| formula | symmetry | case | functional | density of states within about 0.2 eV of the Fermi level [states/eV per atom] |
|---|---|---|---|---|
| Hf4N4Ta | I4/m | (1 0 0)-oriented surface, film 14.0 angstroms in thickness | HSE06 | 0.263 |